Task: estimate the Boltzmann equation in r²SCAN+U result for Pt2PdMnO6 (space group R3, #146).
Answer: share of the lattice thermal conductivity that is tunnelling between modes at 300 K by the Boltzmann equation in r2SCAN+U 0.78 % and mean width of the phonons, as a share of their frequency, at 300 K by the Boltzmann equation in r2SCAN+U 0.81 %

Task: estimate the Boltzmann equation in r²SCAN+U result for HfV3O8 (space group Pc).
Answer: share of the lattice thermal conductivity that is tunnelling between modes at 300 K by the Boltzmann equation in r2SCAN+U 30.00 % and mean width of the phonons, as a share of their frequency, in r2SCAN+U at 300 K 3.4 %

Q: What does Boltzmann equation in r²SCAN+U give for Ni2Ge3O8 (space group C2/m, #12)?
A: The share of the lattice thermal conductivity that is tunnelling between modes at 300 K by the Boltzmann equation in r2SCAN+U is 2.00 % and the mean width of the phonons, as a share of their frequency, at 300 K by the Boltzmann equation in r2SCAN+U is 1.40 %.

Q: What does Boltzmann equation in r²SCAN+U give for MnCaO3 (space group Pnma, #62)?
A: The share of the lattice thermal conductivity that is tunnelling between modes at 300 K by the Boltzmann equation in r2SCAN+U is 7.58 % and the mean width of the phonons, as a share of their frequency, at 300 K by the Boltzmann equation in r2SCAN+U is 1.63 %.